DFT results

Within PET-OMAD-S (machine-learned potential), Cu_Pd^0 in CaLaPdCu in F-43m (32-atom supercell, referenced to the pure elements) is found to have a formation energy E_f of 1.30 eV.
Within HSE06, V_N^0 (site 1 of 2) in Zr3W3N4 in C2 (30-atom supercell, referenced to the pure elements) (remark: doubtful: it includes the strain energy of another functional's geometry) is found to have a formation energy E_f of 2.20 eV.
Within MACE-MPA-0 (machine-learned potential), Ni_Ag^0 (site 2 of 2) in NiAg2Al4 in I4mm (35-atom supercell, referenced to the pure elements) is found to have a formation energy E_f of -0.61 eV.
Se_W^0 (site 2 of 2) in NbW3S6Se2 in P-6m2 (36-atom supercell, referenced to the pure elements) was studied in rev-vdW-DF2 (remark: doubtful: it includes the strain energy of another functional's geometry), where its formation energy E_f equals 5.66 eV.
O_i^0 in TiMn2O6 in P-31m (27-atom supercell, referenced to the pure elements) was studied in HSE06 (remark: not the ground state; doubtful: it includes the strain energy of another functional's geometry), where its formation energy E_f equals 3.71 eV.
O_i^0 in ordered Sn0.75Ge0.25O2 in Cm (36-atom supercell, referenced to the pure elements) was studied in HSE06, where its formation energy E_f equals 1.70 eV.
Within r2SCAN, Ta_i^0 in Y2TaNbSi2 in P-4m2 (24-atom supercell, referenced to the pure elements) is found to have a formation energy E_f of 4.62 eV.
Within HSE06, V_Cu^0 in PtPd4Cu4 in I4/mmm (27-atom supercell, referenced to the pure elements) (remark: doubtful: it includes the strain energy of another functional's geometry) is found to have a formation energy E_f of 1.61 eV.
V_Se^0 in ScZrPSe in R3m (52-atom supercell, referenced to the pure elements) was studied in PBEsol, where its formation energy E_f equals 4.03 eV.
Within PBEsol, a neutral Ag-on-Zn antisite (site 2 of 3) in Ba2MgAg3Zn4 in P-4m2 (30-atom cell, from the pure elements) is found to have a formation energy E_f of 0.09 eV.
A neutral Ni vacancy in La2Ni2Ga in Cmmm (30-atom cell, from the pure elements) was studied in r2SCAN, where its formation energy E_f equals 0.49 eV.
Au_Zn^0 (site 2 of 3) in Ni4AuZn3 in Pmma (32-atom supercell, referenced to the pure elements) was studied in PBEsol, where its formation energy E_f equals 0.68 eV.
Within MACE-MPA-0+D3(BJ) (machine-learned potential), a neutral Zn-on-Mg antisite in Mg3ZnO4 in P-43m (32-atom cell, from the pure elements) is found to have a formation energy E_f of 2.46 eV.
Within AM05, Y_Sc^0 (site 2 of 2) in Y2Sc4InN7 in C2/m (42-atom supercell, referenced to the pure elements) (remark: doubtful: it includes the strain energy of another functional's geometry) is found to have a formation energy E_f of 0.36 eV.
Within HSE06, Ga_Sb^0 (site 1 of 3) in Ga3Al3As2Sb4 in Pmm2 (24-atom supercell, referenced to the pure elements) (remark: doubtful: it includes the strain energy of another functional's geometry) is found to have a formation energy E_f of 2.09 eV.
A neutral N vacancy (site 2 of 2) in Sc10Ge4N3 in I4/mmm (34-atom cell, from the pure elements) was studied in PBEsol, where its formation energy E_f equals 4.57 eV.
Within PET-OMat-S (machine-learned potential), a neutral Mg vacancy (site 2 of 2) in MgCd2S3 in Cm (36-atom cell, from the pure elements) is found to have a formation energy E_f of 5.48 eV.
Within PBEsol, Ga_Bi^0 in BiGaO3 in Cm (30-atom supercell, referenced to the pure elements) is found to have a formation energy E_f of 0.21 eV.
Within r2SCAN, V_Ti^0 (site 1 of 2) in Ti3SiO8 in P2/m (48-atom supercell, referenced to the pure elements) is found to have a formation energy E_f of 15.08 eV.
Within r2SCAN+rVV10, a neutral Ru vacancy in CaRuFeSi2 in I-4m2 (25-atom cell, from the pure elements) (remark: doubtful: it includes the strain energy of another functional's geometry) is found to have a formation energy E_f of 1.21 eV.
A neutral Li-on-Hf antisite in Cs2Li2HfSe4 in C222 (36-atom cell, from the pure elements) was studied in r2SCAN, where its formation energy E_f equals 5.64 eV.
O_i^0 in Nb15In in Pm-3m (In-rich environment, 32 atoms per supercell) was studied in N12 (remark: doubtful: it includes the strain energy of another functional's geometry), where its formation energy E_f equals -3.51 eV.
V_Mg^0 (site 1 of 2) in SrMg4La5 in P4/mmm (40-atom supercell, referenced to the pure elements) was studied in r2SCAN, where its formation energy E_f equals 1.31 eV.
Within HSE06, H_i^0 in SrAuZnGa2 in I-4m2 (25-atom supercell, referenced to the pure elements) (remark: doubtful: it includes the strain energy of another functional's geometry) is found to have a formation energy E_f of 0.17 eV.
Within r2SCAN+D3(BJ)-ATM, Al_Zn^0 in Ir2ZnAl in P4/mmm (32-atom supercell, referenced to the pure elements) (remark: doubtful: it includes the strain energy of another functional's geometry) is found to have a formation energy E_f of -1.84 eV.
Within r2SCAN, a neutral vanadium-on-titanium antisite defect in Ti2V2C3N in R-3m (32-atom supercell, referenced to the pure elements) is found to have a formation energy E_f of 1.34 eV.
As_Sb^0 (site 3 of 4) in InGa4AsSb4 in Cm (30-atom supercell, referenced to the pure elements) was studied in LAK (remark: doubtful: it includes the strain energy of another functional's geometry), where its formation energy E_f equals -0.47 eV.
F_i^0 in LuCu2O4 in I4_1/a (28-atom supercell, referenced to the pure elements) was studied in AM05 (remark: doubtful: it includes the strain energy of another functional's geometry), where its formation energy E_f equals 0.48 eV.
Within r2SCAN+D3(BJ)-ATM, Sb_In^0 (site 2 of 2) in InAl2Sb3 in Pm (48-atom supercell, referenced to the pure elements) (remark: doubtful: it includes the strain energy of another functional's geometry) is found to have a formation energy E_f of 1.79 eV.
Within OFR2, Ga_i^0 in Ga6AlAs6Sb in R3m (42-atom supercell, referenced to the pure elements) (remark: doubtful: it includes the strain energy of another functional's geometry) is found to have a formation energy E_f of 2.40 eV.
Sn_i^0 in K2TaSnO6 in Fm-3m (30-atom supercell, referenced to the pure elements) was studied in HSE06 (remark: doubtful: it includes the strain energy of another functional's geometry), where its formation energy E_f equals -1.97 eV.
Within HSE06, V_As^0 (next to 3 Al and 1 In) in InAl3P2As2 in P3m1 (72-atom supercell, referenced to the pure elements) (remark: doubtful: it includes the strain energy of another functional's geometry) is found to have a formation energy E_f of 4.32 eV.